Computed values

Within r²SCAN+rVV10 on rev-vdW-DF2 geometries, an ordered monolayer of the alkyne C12H5F17 (R-C≡CH → RCC* + ½ H2, R = 1H,1H,2H,2H-perfluorodecyl) on bare Rh(111) (2.68 molecules per nm², 1 per cell) (remark: this kind of calculation missed its lab check; such changes were mostly too negative) is found to have a ΔΦ of -0.13 eV.
Within optB88-vdW on rev-vdW-DF2 geometries, an ordered monolayer of the phosphonic acid C12H11O3P (R-PO(OH)2 → RPO3H* + ½ H2, R = biphenyl-4-yl) on clean Al(111) (3.63 molecules per nm², 1 per cell) (remark: this kind of calculation missed its lab check; such changes were mostly too negative; noisy by about 0.05 eV; a thicker slab binds a little more weakly) is found to have a ΔΦ of -1.63 eV.
Within optB88-vdW on rev-vdW-DF2 geometries, an ordered monolayer of the phosphonic acid C12H11O3P (R-PO(OH)2 → RPO3H* + ½ H2, R = biphenyl-4-yl) on clean Ir(111) (3.93 molecules per nm², 2 per cell) (remark: this kind of calculation missed its lab check; such changes were mostly too negative; noisy by about 0.05 eV) is found to have a ΔΦ of -2.10 eV.
Within rev-vdW-DF2, an ordered monolayer of the alkyne C12H5F17 (R-C≡CH → RCC* + ½ H2, R = 1H,1H,2H,2H-perfluorodecyl) on bare Pt(111) (3 molecules per nm², 1 per cell) (remark: this kind of calculation missed its lab check; such changes were mostly too negative) is found to have a ΔΦ of -0.50 eV.